First-principles data

elementary step cyclo[C(CHCH)CH(O)CHCHCHCH]* + O* -> cyclo[C(CHC)CH(O)CHCHCHCH]* + OH* on the Ru(10-11) surface
functional: rev-vdW-DF2
remark: this method missed its lab check
activation barrier from the separately adsorbed reactants: 1.26 eV